1. orthorhombic CdCu₂SiSe₂Te₂ in No. 42, biaxially strained by -2.25% in the (100) plane: PET-OMAD-S (machine-learned potential) energy relative to the unstrained cell 7.418 meV/atom, mean in-plane stress, positive in tension -2.160 GPa
2. tetragonal Pt₃Mn in No. 123, (001) plane strained biaxially by +2.4%, remaining dimensions unchanged: SevenNet-0 (machine-learned potential) energy relative to the unstrained cell 16.95 meV/atom, mean in-plane stress, positive in tension 6.694 GPa
3. orthorhombic Ag₂GeSSe₂ in No. 36, biaxially strained by +1.2% in the (001) plane: PET-OMAD-S (machine-learned potential) energy relative to the unstrained cell 1.794 meV/atom, mean in-plane stress, positive in tension 0.994 GPa
4. AgInTeS in I212121, +2% uniaxial strain along [100], other dimensions held: r2SCAN energy relative to the unstrained cell 1.810 meV/atom, uniaxial stress, positive in tension 1.043 GPa
5. triclinic C₇H₇ClO₄ in No. 2, biaxially strained by +1.5% in the (010) plane: PET-OMat-S+D3(BJ) (machine-learned potential) energy relative to the unstrained cell 0.314 meV/atom, mean in-plane stress, positive in tension 0.298 GPa
6. cubic SrVO3 in Pm-3m, +1.5% uniaxial strain along [110]: CHGNet 0.3.0 (machine-learned potential) energy relative to the unstrained cell 0.708 meV/atom, uniaxial stress, positive in tension 1.340 GPa
7. rhombohedral In₅N₂As₂Sb in No. 160, uniaxial [0001] strain of +2%: SOGGA energy relative to the unstrained cell 2.944 meV/atom, uniaxial stress, positive in tension 2.137 GPa
8. rhombohedral GeSnSTe in No. 160, +5.4% shear, axes [11-20] and [0001]: PET-OMAD-S (machine-learned potential) energy relative to the unstrained cell 7.411 meV/atom, shear stress 1.881 GPa
9. triclinic CaGe₂O₅, biaxially strained by +3% in the (010) plane: rigid-ion Morse (force field) (remark: doubtful) energy relative to the unstrained cell 18.35 meV/atom, mean in-plane stress, positive in tension 7.922 GPa
10. trigonal Al₂Ni₃PdTi₂ in No. 156, uniaxial [1-100] strain of +1%: PET-OMAD-S (machine-learned potential) energy relative to the unstrained cell 0.713 meV/atom, uniaxial stress, positive in tension 1.697 GPa
11. La2InO2 in I4/mmm, +1.6% biaxial strain in the (001) plane, other dimensions held: PBEsol energy relative to the unstrained cell 5.003 meV/atom, mean in-plane stress, positive in tension 2.102 GPa
12. Li12As2BiP in Imm2, -3.6% uniaxial strain along [010]: PBEsol energy relative to the unstrained cell 6.669 meV/atom, uniaxial stress, positive in tension -3.670 GPa